Computed values

## bare Ru(0001) surface, reaction HfCl4 → HfCl4* (between the inhibitors) at a full inhibitor layer of pivalic acid (bound by tBuCOOH → C5H9O2* + ½ H2; 3.8 per nm²), less one molecule per cell,, 1.57 nm² periodic slab model
optB88-vdW//r2SCAN+rVV10 results
remark: not checked against measurements; the inhibitors move aside, over an unknown barrier; the top may be a constrained point on the way into the layer
ΔETS (vs. separated reactants): 0.05 eV
transition-state energy relative to the adsorbed state: 0.73 eV

## amorphous SiO2 with 4.1 OH per nm², reaction [C2H3O2]* + HfCp2Cl2 → Cl* + [C2H3O2]Hf(C5H5)2Cl (HfCp2Cl2 = dichlorobis(cyclopentadienyl)hafnium) at a full inhibitor layer of acetic acid (bound by AcOH + OH* → C2H3O2* + H2O; 3.4 per nm²), less one molecule per cell,, 1.45 nm² cell
ωB97M-V//r2SCAN+rVV10 results
remark: not checked against measurements; one patch of a glass that a learned potential made; the slab has a lower form
ΔETS (vs. separated reactants): 1.31 eV
transition-state energy relative to the adsorbed state: 2.38 eV
energy change of reaction from isolated reactants to adsorbed products: -0.26 eV
reaction energy including product desorption, relative to the separated reactants: 0.48 eV